## In3As2S [P-3m1]
HSE06 results
formation enthalpy: -0.3 eV per atom

## B19 MoRh, -1.2% uniaxial strain along [010]
PBEsol results
calculated bandgap energy: 0.0 eV
measured: unstrained MoRh (phase not stated): band gap 0 eV (a metal, no gap)

## titanium tantalum silicide TiTa₃Si₂ [Fmm2], +1.5% biaxial strain in the (001) plane
optB88-vdW results
density of electronic states g(E) within roughly 0.2 eV on either side of the Fermi level: 0.637 states/eV per atom

## Y-Zr-Zn compound YZrZn₄ [F4̄3m]
r²SCAN results
calculated bandgap energy: 0.0 eV

## CsCl-type NiMn
r2SCAN+SOC results
magnetic moment per atom: 2.4 μB per atom

## Mo-Cu-Ni compound Mo₂CuNi [Pmm2], on the lattice of Mo2IrNi
HISS results
calculated bandgap energy: 0.0 eV

## Tl₂In₃Cl₂Br₃ [Cm]
PET-MAD-S 1.6 (machine-learned potential) results
polycrystalline shear modulus in the Voigt-Reuss-Hill approximation: 4.93 GPa
E_VRH: 13.65 GPa
maximum zone-centre vibrational frequency of the computational cell: 125.4 cm-1
Poisson's ratio (Hill): 0.384
polycrystalline longitudinal elastic wave velocity v_l: 2.271 km s⁻¹
polycrystalline transverse sound velocity: 0.986 km s⁻¹

## ZrPdAuSn [F-43m]
PET-MAD-S 1.6 (machine-learned potential) results
formation enthalpy: -0.6 eV per atom

## BaCaPH [P6₃mc]
PBEsol results
wavenumber of the lowest-lying optical phonon at the Brillouin zone centre (negative if imaginary): 60.58 cm-1
mean electronic dielectric constant ε_∞: 6.375
direction-averaged n(0): 2.525
optical birefringence (extraordinary minus ordinary): 0.073

## ordered Zn₀.₂Hg₀.₈Se₀.₈Te₀.₂ [I4̄m2]
HSE06 results
calculated bandgap energy: 0.0 eV

## W-Ti compound WTi₄ [C2/m]
PBEsol results
remark: without LO-TO splitting
highest phonon wavenumber at q = 0 (without LO–TO splitting): 228 cm-1

## AuCu4Sn [F-43m]
r²SCAN results
mean atomic volume: 14 A^3/atom

## SnTe2 [P-3m1]
rVV10 results
mean atomic volume: 33 A^3/atom

## cesium calcium zinc arsenide Cs₂CaZnAs₂ [P4̄m2]
HSE06 results
a-axis length: 4.768 Å
c-axis length: 8.680 Å
calculated density: 4.385 g/cc
average nearest-neighbour interatomic distance: 3.123 Å
mean interatomic distance between zinc and its 4 nearest neighbouring atoms: 2.832 Å

## yttrium fluoroselenide (YSeF) [P6₃mc]
PBEsol+D3(BJ) results
remark: without LO-TO splitting
highest phonon wavenumber at q = 0 (without LO–TO splitting): 303 cm-1

## Ru₆Ge₂Si [P6̄]
MACE-MPA-0 (machine-learned potential) results
remark: without LO-TO splitting
highest phonon wavenumber at q = 0 (without LO–TO splitting): 389 cm-1

## copper titanium chloride Cu₂TiCl₆ [R3]
HSE06+D3(BJ) results
calculated direct band gap: 2.170 eV

## CoGa2 [P4/mmm], +2% biaxial strain in the (110) plane
PBEsol results
electron-phonon interaction constant lambda: 0.353
electron mean free path λ (300 K): 10.54 nm

## Er-In-Cu compound ErInCu₄ [F4̄3m]
r²SCAN results
mean atomic volume: 15 A^3/atom

## molybdenum titanium selenide Mo₂TiSe₆ [C2/m]
HSE06 results
remark: doubtful
density of electronic states g(E) within roughly 0.2 eV on either side of the Fermi level: 0.159 states/eV per atom

## zirconium disilicide (ZrSi₂) [Cmcm], -1.5% uniaxial strain along [100]
HSE06 results
density of electronic states g(E) within roughly 0.2 eV on either side of the Fermi level: 0.204 states/eV per atom
strain energy: 2.606 meV atom⁻¹
uniaxial normal stress (compression negative): -3.459 GPa

## Cr-Mn-In compound Cr₃MnIn₂ [P4mm]
PBEsol results
remark: doubtful
wavenumber of the lowest-lying optical phonon at the Brillouin zone centre (negative if imaginary): 89.66 cm-1

## zinc lanthanum nickel arsenide ZnLaNi₂As₂ [P3̄m1], on the lattice of MgLaNi2As2
HSE06 results
density of electronic states g(E) within roughly 0.2 eV on either side of the Fermi level: 0.438 states/eV per atom

## zinc tungsten nitride ZnWN₂ [P6₃/mmc]
MN12-SX results
calculated direct band gap: 2.369 eV

## TiNb2GaC3 [R3m]
r²SCAN results
density of electronic states g(E) within roughly 0.2 eV on either side of the Fermi level: 0.644 states/eV per atom

## In₇As₅Sb₂ [I4̄m2]
PET-OMat-S (machine-learned potential) results
elastic tensor component C44: 29.77 GPa
Poisson's ratio (Hill): 0.285
calculated Vickers hardness (empirical relation): 3.338 GPa
polycrystalline longitudinal elastic wave velocity v_l: 3.707 km s⁻¹
polycrystalline transverse sound velocity: 2.034 km s⁻¹
elastic Debye temperature θ_D: 213.6 K

## NaAgSeTe₂ [C2/c]
r²SCAN results
remark: doubtful: the gap is so narrow that the bands may be crossed or inverted
calculated bandgap energy: 0.1 eV

## Ag₂HfBr₂Cl₄ [C2/m]
r2SCAN+D3(BJ) results
remark: doubtful
direction-averaged hole mass m_h (harmonic mean): 1.559 m_e

## NiO2 [P63mc], +1.5% biaxial strain in the (0001) plane
PET-OMat-S+D3(BJ) (machine-learned potential) results
strain energy: 4.530 meV atom⁻¹
mean biaxial stress (tension positive): 4.776 GPa

## yttrium oxide Y₆O [P3̄1m]
SevenNet-l3i5 (machine-learned potential) results
remark: without LO-TO splitting
highest phonon wavenumber at q = 0 (without LO–TO splitting): 384 cm-1

## TiS2 [P63mc], +2.4% biaxial strain in the (0001) plane, other dimensions held
rVV10 results
strain energy: 11.11 meV atom⁻¹
mean biaxial stress (tension positive): 3.619 GPa

## Cu2TiSe3 [C2/m], on the lattice of Cu2HfSe3
HSE06 results
calculated direct band gap: 1.206 eV